Within harmonic transition-state theory on rev-vdW-DF2, the reaction SiHI2* → SiI2* + H* on Si-terminated Mo3Si(110) precovered with 5.9 O per nm² (1.35 nm² cell) (remark: this method missed its lab check on clean surfaces' barriers; the layer rearranges into a higher form than its reference, and a lower one may exist; an adsorbed state may be short-lived) is found to have a log10(k_rev/s⁻¹) at 300 °C, per site at unit coverages of 9.1.
Within LDA + Landauer transport, Mn substituting for Cu at the Σ5 (310)[001] symmetric tilt grain boundary in θ-CuAl2 (number of solute atoms per unit GB area = 2.2 nm⁻²) (remark: the same calculation in r2SCAN missed its lab check on pure metals' clean boundaries; may include another fault beside the boundary; the solute hardly binds there; the solute's site lies off the boundary plane; the functionals differ widely on the added resistance; what a magnetic solute adds depends strongly on the functional; the functionals differ on the solute's moment; may not be converged) is found to have an AR_↑ of 1.39 fΩ m² and an AR_↓ of 1.96 fΩ m².